DFT results

Within r²SCAN+rVV10, the band of the wag of SiH2 bonded to two O (mixed with the antisymmetric Si-O stretch of O bonded to Ga and Si; one mode per cell) at the reacting site after the step O-H* + O-SiH2(NHtBu)* → (O)2SiH2* + tBuNH2 (earlier: SiH2(NHtBu)2 binds at O-H and loses NHtBu as tBuNH2) on amorphous InGaZnO4 with 6.9 OH per nm² (1.2 nm² cell) (remark: one small patch, and a learned potential made the glass; the product may have lower forms) is found to have a band composition (share of the assigned motion) of 54 %. Within r²SCAN ΔSCF on r²SCAN+rVV10 geometries, an I atom (bonded to Si; accepting an H bond from N) of intact adsorbed SiH2I2 on Si(100)(2×1) with 0.5 ML NH₂ and 0.5 ML H paired on each dimer, with NH₂ confined to one side of the row (coverage = 0.85/nm2) (remark: its lab check passed, but had no case like this; at best metastable, as a reacted form is lower) is found to have a binding energy E_b of the iodine 3d5/2 level with respect to the vacuum level of the surface without adsorbates (calibrated to one measured line) of 623.04 eV. The band of the symmetric Ru-O stretch of O bonded to three Cu and Ru (mixed with the antisymmetric Cu-O stretch of O bonded to three Cu and Ru; one mode per cell) at the reacting site after the step RuO4 → RuO3* + O* on clean Cu(111) (cell covering 0.9 square nanometres) was studied in DFT-PBEsol (remark: not checked against measurements; the product may have lower forms), where its surface-normal component of the infrared intensity per cell equals 1.7 km/mol. An O atom (bonded to 2 Ga and 2 Zn; 3.94 Å from the defect) at interstitial H (charge -1; as a hydroxyl; nearest metals Zn at 2.2 Å, Zn at 2.5 Å, Ga at 2.7 Å, Ga at 2.8 Å and Ga at 3.0 Å) in amorphous Ga-Zn mixed oxide with a molar Ga-to-Zn ratio of 1:1 was studied in LAK on r²SCAN geometries (remark: such values missed their lab check; a learned potential made the glass; metals trap two of the electrons; the sign means little, as η is near 1), where its ¹⁷O C_Q equals 2.36 MHz. A W dopant on a Hf site (W(Hf)) in ferroelectric orthorhombic hafnium(IV) oxide (charge +1, spin 1/2, about C1 symmetry, nucleus: Hf with 7 O at 2.03 to 2.26 Å, 3.48 Å from the atom with the most spin) was studied in DFT-HSE06 (remark: hardly checked against measurements for such a metal; the electron may be partly the host's own; the isotropic part lacks core polarization), where its ¹⁷⁷Hf Fermi contact hyperfine interaction equals 8.80 MHz and its ¹⁷⁷Hf anisotropic hyperfine parameter b (A∥ = a + 2b) equals 0.40 MHz. Within RPBE//rev-vdW-DF2, the reaction Ni(CH2CHCH2)(Cp)* → Ni(CH2CHCH2)* + (Cp)* on Ni-terminated δ-Ni2Si(100) (axes b < a < c) precovered with 7.6 H per nm² (1.05 nm² of surface per periodic cell) (remark: the layer rearranges into a higher form than its reference, and a lower one may exist; it binds differently on the clean surface) is found to have a ΔE_a,app (covered − clean), with gas-phase reference states of 1.44 eV. Within DFT-r2SCAN, an O atom (bonded to 1 In and 2 Ga; 2.89 Å from the defect) at interstitial H (charge -1; as a hydroxyl; nearest metals Ga at 2.5 Å, Ga at 2.6 Å, Ga at 2.8 Å, Ga at 3.0 Å and Ga at 3.2 Å) in amorphous In-Ga mixed oxide with a molar In-to-Ga ratio of 1:5 (remark: such values missed their lab check; a learned potential made the glass; metals trap two of the electrons, and in HSE06 such forms are almost never as stable as charge +1; includes a lasting rearrangement of the glass) is found to have a ¹⁷O C_Q of -4.80 MHz and a η (EFG) of 0.74. Within optB88-vdW//rev-vdW-DF2, CH₃OH* → CH₃O* + H* on Ru(0001) at a precoverage of 1.3 COD per nm² (1.59 nm² cell, cod: 1,5-cyclooctadiene) (remark: the same calculation in rev-vdW-DF2 missed its lab check on clean surfaces' barriers; any barrier to entering the layer is left out) is found to have an apparent activation energy relative to the gas-phase reactant of 0.00 eV.